1. monoclinic HfO2, substitutional Sn impurity at the Hf site, total magnetic moment 0 μB for q = 0 and 1 μB for q = -1: DD-r²SCAN (remark: one charge is never the lowest (negative U); such values missed their lab check) E_opt (vertical), electron photoionization to the conduction band from charge -1 2.68 eV